[r²SCAN] Ta2Mn2Co3NiSb4 (space group C2, monoclinic): bulk modulus B0 = 144 GPa
[r2SCAN+U+rVV10] KNiVS4 (space group P42/mnm): bulk modulus B0 = 23 GPa
[r²SCAN] Na6Zr14N21 (space group P-3, trigonal): bulk modulus B0 = 128 GPa
[r²SCAN] BaNb2O3 (space group I4/mmm, tetragonal): bulk modulus B0 = 145 GPa